dehydrated amorphous SiO$_{2}$ with strained, exposed Si sites and 1.4 free OH/nm², C atom (in C5H9O2; bonded to 3 H and C; one of 3 alike) of reacted tBuCOOH (split into C5H9O2 (on Si) and H (on O)), surface coverage 0.69 nm⁻² by r2SCAN ΔSCF on r2SCAN+rVV10 geometries (remark: its lab check passed, but had no case like this; one small patch, and a learned potential made the glass; the surface is metastable, as it has a lower form; other products may be lower) → E$_{B}$(C 1s) (adsorbate-free surface E$_{vac}$ = 0, calibrated to one experimental line) 290.71 eV